Computed values

compound  space group  method  result
K2CdFeF6  I4/mmm  r2SCAN+U  energy above hull 15 meV/atom; density 3.89 g/cm³
LaMg2InGa intermetallic  I4mm, #107  r2SCAN  formation energy -0.5 eV/atom